Simulation summary

Zn2Sc3AlO8 in R-3m, rhombohedral by HSE06 → calculated minimum direct band gap 5.028 eV
SnH4 in I-43m by HSE06+D3 → calculated minimum direct band gap 7.099 eV, directional harmonic mean hole mass ⟨1/mh*⟩⁻¹ 1.054 m₀